DFT results

| crystal | space group | functional | directionally averaged hole effective mass (harmonic mean) [m₀] |
|---|---|---|---|
| ordered InSe0.5S0.5 | P-3m1 | LDA | 0.119 |